formula  space group  case  functional  result
Cd2OTe  P3m1  -  r2SCAN  DOS within ~0.2 eV of EF 0.230 states/eV per atom; ⟨vF⟩ 3.556 10⁵ m/s
spinel Y2CdS4  Fd-3m  +0.5% biaxial strain in the (001) plane  r2SCAN+D3(BJ)  CBM effective mass 0.26 m_0
SiZrO4  I-4m2  under biaxial strain of -3.6% in the (001) plane  PBE  E_strained − E_unstrained 29.41 meV atom⁻¹; average in-plane stress (tensile positive) -11.48 GPa
SrLi4Se2Br2  P4/mmm  -  PBE  lattice parameter a 4.555 Å; cell parameter along the c axis 11.32 Å; D_calc 3.063 g/cc; mean NN distance 2.645 Å